Formula	Symmetry	Theory	Result	observed
Dy2Ni2Sn	P4/mbm, no. 127	r2SCAN meta-GGA	density 9.58 g/cm³; energy above competing phases 20 meV/atom; states at Fermi level 0.55 per eV per atom	-
KNa8Tl4	I4/mmm, no. 139	r2SCAN meta-GGA	density 4.12 g/cm³; energy above competing phases 21 meV/atom; cohesive energy 1.48 eV/atom; states at Fermi level 0.37 per eV per atom	-
Hf4Co	Cmcm, no. 63	r2SCAN meta-GGA	density 12.87 g/cm³; energy above competing phases 99 meV/atom; cohesive energy 6.10 eV/atom; states at Fermi level 1.07 per eV per atom	-
Pd5CdP	P4/mmm, no. 123	r2SCAN meta-GGA	density 10.34 g/cm³; energy above competing phases -32 meV/atom; cohesive energy 4.05 eV/atom; states at Fermi level 0.30 per eV per atom	-
forsterite (Mg2SiO4)	Pnma, no. 62	r2SCAN meta-GGA	density 3.23 g/cm³; energy above competing phases -28 meV/atom; cohesive energy 5.86 eV/atom	density = 3.2 g/cm³ (forsterite, specific gravity)
TmCo2Ga3	P6/mmm, no. 191	r2SCAN meta-GGA	density 9.07 g/cm³; energy above competing phases 29 meV/atom; states at Fermi level 0.45 per eV per atom	-
Zn2PbSiP4	I-4, no. 82	r2SCAN meta-GGA	density 4.78 g/cm³; energy above competing phases 96 meV/atom; cohesive energy 3.23 eV/atom	-
Co3Al2Si3O12 garnet	-	r2SCAN+U	density 4.48 g/cm³; energy above competing phases 13 meV/atom	-
Ba2MgAg3Bi4	P-4m2, no. 115	r2SCAN+rVV10	density 8.25 g/cm³; cohesive energy 3.15 eV/atom; states at Fermi level 0.11 per eV per atom	-
Nd3GaTe2	C2/m, no. 12	HSE06 hybrid DFT	density 6.76 g/cm³; energy above competing phases 20 meV/atom	-
CrGeSbO6	P4_2nm, no. 102	r2SCAN+U	density 6.15 g/cm³; energy above competing phases -1 meV/atom	-
Na2ZnSiO4	Pc	r2SCAN meta-GGA	density 3.39 g/cm³; energy above competing phases -19 meV/atom; cohesive energy 4.80 eV/atom	density = 3.4 g/cm³ (single crystal)